DFT results

Ru4Rh3 (space group P63/m), (0001) surface, 10.7 Å film by r2SCAN -> work function 5.1 eV